compound  space group  system  theory  theoretical E<sub>gap</sub> [eV]
LuIrAl  P-62m  -2.4% biaxial strain in the (0001) plane  r2SCAN+SOC  0.00